DFT results

Compound  System  Theory  Remark  Shortest O–H bond length [Å]  Longest O–H bond [Å]  d_O-Ga [Å]  Shortest donated H···O hydrogen-bond length [Å]
OH-covered β-Ga2O3(010) (terminal hydroxyl density 5.8 nm⁻², bridging hydroxyl density 5.8 nm⁻²)  surface O atom (bonded to 2 H and Ga; donating 2 H bonds to O; 0.5 Å below the adsorbate-free surface's top heavy atom) beside the adsorbed product of the step O-GaMe2* → O-Ga(CH2)* + CH4 (earlier: GaMe3 binds at O-H and loses Me as CH4), at a coverage of 0.73/nm²  r2SCAN+rVV10  the product may have lower forms  0.98  1.00  2.11  1.65